First-principles data

formula & symmetry & system & measured & method & remark & result \\
\hline
Ba2ZrTiO6 & P4/mmm & - & - & rigid-ion Morse (force field) & - & V/N 14 Å^3/atom \\
trigonal Co$_2$NiSi$_6$ & P$\bar{3}$m1 & (10$\bar{1}$0) slab, 13.2 Å film & - & r2SCAN & doubtful: it includes the strain energy of another functional's geometry & surface energy σ 2.1 J/m² \\
trigonal ordered Ge$_{0.75}$Si$_{0.25}$ & P3m1 & aluminum at the germanium position ($\mathrm{Al_{Ge}}$) (site 6 of 9), 1 in 27 & - & SevenNet-0 (machine-learned potential) & - & substitution energy 0.2 eV \\
α-SnO & P4/nmm & sheet, 4 layers & - & PBE+D3(BJ) & - & energy of cleavage 0.6 J/m² \\
monoclinic AlTaO$_4$ & C2/m & (001) slab, 6.2 Å film & - & WC & - & CBM depth below vacuum 2.6 eV \\
NbSnS4 & P2/m & - & - & PBE+D3(BJ) & - & DOS near E$_F$ (about ±0.4 eV) 0.353 states/eV per atom \\
tetragonal Li$_4$PH & I4$_1$/a & (001) slab, 15.1 Å film & - & r2SCAN & - & surface energy σ 0.7 J/m² \\
willemite-II Si$_3$N$_4$ & - & neutral nitrogen self-interstitial ($\mathrm{N_{i}}$), 28-atom cell & - & LDA & - & net spin magnetization integrated over the cell 1 Bohr magnetons; maximum atom-resolved spin moment 0.413 Bohr magnetons \\
ScAlN2 & P3m1 & (11-20) surface, 6.7 Å film & - & PBE & - & surface energy σ 1.4 J/m² \\
Bi2Sb2Se3Te3 & Cm & - & - & LDA & - & calculated max. energy gap near E$_F$ 0.250 eV; calculated energy gap between occupied and unoccupied states 0.250 eV \\
monoclinic Ga$_5$AlP$_6$ & Cm & - & - & PBE & - & calculated max. energy gap near E$_F$ 1.605 eV; calculated energy gap between occupied and unoccupied states 1.605 eV \\
Heusler MnNi$_2$Sb & Fm$\bar{3}$m & - & - & PBEsol & - & DOS near E$_F$ (about ±0.2 eV) 0.541 states/eV per atom; avg. Fermi velocity v$_F$ 4.616 10⁵ m/s; spin polarisation of the electronic states near the Fermi level -8.26 %; maximum atom-resolved spin moment 3.373 Bohr magnetons \\
orthorhombic SiCO$_4$ & C222$_1$ & - & - & PBE0@PBE & - & calculated E$_g$^dir 9.268 eV \\
Ge-III & - & (001) slab, 5.3 Å film, hydrogen-capped & - & PBE & - & calculated band gap 1.8 eV \\
monoclinic MoP$_4$ & C2/c & - & - & PBEsol & - & shortest interatomic distance 2.199 Å \\
tetragonal ZnBi$_2$O$_6$ & P4$_2$/mnm & (001) slab, 19.9 Å film & - & PBE & - & mean nearest-neighbour distance 2.097 Å; separation of the film's two opposite outermost atomic planes 18.71 Å; shortest interatomic distance 2.007 Å \\
HfSn$_3$Se$_3$S$_5$ & - & free-standing 2D crystal & - & HSE06@PBE & - & calculated band gap 1.2 eV \\
TaNbAl6 & C2/m & (010) surface, 9.6 Å film & - & vdW-DF & doubtful: it includes the strain energy of another functional's geometry & surface energy σ 1.9 J/m² \\
Nb8C5N & Cmmm & - & - & PET-OMAD-S (machine-learned potential) & - & compression modulus 246 GPa \\
orthorhombic CsAgCl$_2$ & - & (001) slab, 5.8 Å film & - & RPBE+D3(BJ) & doubtful: it includes the strain energy of another functional's geometry & surface energy σ 0.4 J/m² \\
rhombohedral MgGeN$_2$ & R$\bar{3}$m & (10$\bar{1}$0) slab, 3.4 Å film & - & PBE & doubtful: it includes the strain energy of another functional's geometry & surface energy σ 2.1 J/m² \\
monoclinic ordered SnS$_{1.4}$Se$_{0.6}$ & Cm & free-standing 2D crystal, 2 layers & - & PET-OMAD-S+D3(BJ) (machine-learned potential) & - & energy of cleavage 0.6 J/m² \\
Y3Pd4 & R-3 & Ag substituting for Pd (site 2 of 3), 1 in 16 & - & r2SCAN & - & substitution energy 1.1 eV \\
tetragonal Cu$_2$As & P4/nmm & neutral copper self-interstitial ($\mathrm{Cu_{i}}$), 24-atom cell, Cu-rich & - & PBE & doubtful: it includes the strain energy of another functional's geometry & formation energy 1.4 eV \\
tetragonal InBi & P4/nmm & (100) slab, 7.3 Å film & - & PBEsol & doubtful & DOS near E$_F$ (about ±0.2 eV) 0.517 states/eV per atom \\
rhombohedral ordered InSe$_{0.5}$S$_{0.5}$ & R3m & - & - & PBE+D3 & - & calculated band gap 0.5 eV \\
rhombohedral ordered PbS$_{0.5}$Se$_{0.5}$ & R$\bar{3}$m & phosphorus at the selenium position ($\mathrm{P_{Se}}$), 1 in 7 & - & SevenNet-l3i5 (machine-learned potential) & - & substitution energy 1.3 eV \\
trigonal WSSe & P$\bar{3}$m1 & nitrogen at the sulfur position ($\mathrm{N_{S}}$), under +1.5% of biaxial strain in the (0001) plane (on the ordered crystal's own axes), 1 in 8 & - & PET-MAD-S 1.6 (machine-learned potential) & doubtful: it includes the strain energy of another functional's geometry & substitution energy 1.5 eV \\
tetragonal Hf$_4$SnGeSi$_2$O$_{16}$ & P$\bar{4}$m2 & neutral silicon antisite on the hafnium site ($\mathrm{Si_{Hf}}$) (site 3 of 3), 24-atom cell, from the pure elements & - & MACE-MPA-0 (machine-learned potential) & - & formation energy 6.0 eV \\
cubic Fe & Fm$\bar{3}$m & (001) slab, 7.3 Å film & Fe (Im-3m): work function 4.4 eV ((001) face, approximate value) & PBEsol & - & work function φ 4.9 eV \\
monoclinic Sc$_4$In$_2$O$_9$ & Cm & - & - & PBE & doubtful: it includes the strain energy of another functional's geometry & enthalpy of mixing ΔH$_{mix}$ from the C2/m end members In$_2$O$_3$ and Sc$_2$O$_3$ 26.89 meV atom⁻¹ \\
monoclinic Zr$_2$Hf$_4$C$_5$N & C2 & - & - & MACE-MPA-0 (machine-learned potential) & - & formation energy per atom -1.1 eV per atom \\